Computed values

r²SCAN gives Te_Se (site 2 of 2) in ordered HgS0.75Se0.25 [P3m1] (1/6 substitution) a lattice constant a of 4.245 Å, a lattice constant c of 27.82 Å, a mean distance from the doped site to its 4 nearest neighbours of 2.793 Å and a change in volume per atom of 0.817 %.

r²SCAN predicts that K2PdS2 [Pbam] has a formation energy of -1.1 eV per atom.

evGW@r2SCAN gives SrZrGeO5 [C2/c] a computed widest gap near the Fermi level of 6.507 eV and a computed gap between filled and empty levels of 6.507 eV.

HSE predicts that LiAgScAlSe4 [I-4] has a formation energy of -1.2 eV per atom.

r2SCAN+SOC predicts that V_N[0] in Hf2CN [R3m] (28-atom host supercell) has a density of states within about 0.4 eV of the Fermi level of 0.371 states/eV per atom.

PET-OMat-S+D3(BJ) (machine-learned potential) predicts that Cu2SiTe3 [Fdd2] has a lowest optical phonon at the zone centre (negative if imaginary) of 32.21 cm⁻¹.

AK13 predicts that Ta_Mg in chalcopyrite MgSiP2 [I-42d] (1/10 substitution) has a computed widest gap near the Fermi level of 1.239 eV and a computed gap between filled and empty levels of 0.527 eV. In the lab, undoped MgSiP2 (chalcopyrite, I-42d) shows a band gap of 2.03 eV (298 K, pseudodirect, E perpendicular to c, photoconductivity).

GGA-PBEsol gives the (110) surface of Sc2Zr2Ag [I4/mmm] (9.0 Å film) a work function of 3.5 eV.

HSEsol predicts that a slab cut parallel to the (110) plane of MgYAuAg (≈7-Å-thick layer) has a computed band gap of 0.0 eV.

GGA-PBEsol gives LaRhNiAl2 [P4/nmm] a lowest optical phonon at the zone centre (negative if imaginary) of 67.90 cm⁻¹.

r²SCAN predicts that V_Sc[0] (13-fold site) in Sc3ZnN [Imma] (30-atom host supercell) has a computed gap between filled and empty levels of 0.000 eV.

TM gives O_i[0] in Ca5Mg [P4/mmm] (24-atom host supercell) a density of states within about 0.4 eV of the Fermi level of 1.036 states/eV per atom.

GGA-PBEsol predicts that Fe_Mn in Mn2ZrCSi [Cmcm] (1/12 substitution) has a lattice constant a of 3.503 Å, a lattice constant b of 10.28 Å, a lattice constant c of 6.778 Å, a mean distance from the doped site to its nearest neighbour of 1.762 Å and a change in volume per atom of -0.292 %.

PBEsol+D3(BJ) gives Mg_In in InSiTe3 [P-31m] (1/6 substitution) (remark: doubtful: it includes the strain energy of another functional's geometry) a substitution energy of -0.7 eV.

HSE predicts that the ordered Ge0.75Si0.25C (010) surface [Cm] (9.8-Å-thick slab) has a computed band gap of 0.0 eV.

PBEsol+SOC gives SnPb3 [I-42d] a density of states within about 0.4 eV of the Fermi level of 0.554 states/eV per atom.

HSE gives the TaW3N4 (11-20) surface [P-6m2] (5.7-Å-thick slab) (remark: doubtful: it includes the strain energy of another functional's geometry) a surface energy of 2.1 J/m².

GGA-PBEsol predicts that a (10-10) film of Ca3MnGa3Ge2 (about 12 Å thick (on the ordered crystal's own axes), with Mg for the outermost Ca) has a mean distance to the nearest neighbour of 2.720 Å, a height between the outermost atoms of 10.55 Å and a distance from a replaced site to the nearest atom of the rest of the film of 2.707 Å.

r²SCAN predicts that Mg2Pt2ZnIn [P-4m2] has a density of 8.663 g/cm³, a mean distance to the nearest neighbour of 2.669 Å, a mean distance from In to its 4 nearest neighbours of 2.720 Å and a mean distance from Zn to its 4 nearest neighbours of 2.643 Å.

HISS+SOC gives the Pb4SnS5 (100) surface [C2/m] (12.0-Å-thick slab) (remark: doubtful: it includes the strain energy of another functional's geometry) a surface energy of 0.2 J/m².

BEEF-vdW gives a neutral C vacancy (next to 2 Hf and 4 Ti) in Hf3Ti2C2N3 [Imm2] (50-atom cell, from the pure elements) (remark: doubtful: it includes the strain energy of another functional's geometry) a formation energy of 1.1 eV.

r²SCAN gives a neutral Mn vacancy in Sr2MnSi2O7 [P-421m] (48-atom cell) a net spin moment of the cell of 13 μB and a largest spin moment on one atom of 4.130 μB.

HSE predicts that Ni_Ge[0] (6-fold site) in Y3Ni7Ge4 [C2/m] (28-atom host supercell, chemical potentials taken from the elemental phases) (remark: doubtful: it includes the strain energy of another functional's geometry) has a formation energy of 1.7 eV.

r2SCAN+rVV10 gives the MoGaO3 (110) surface [C2/c] (13.4-Å-thick slab) (remark: not the ground state) an electron affinity of 3.8 eV.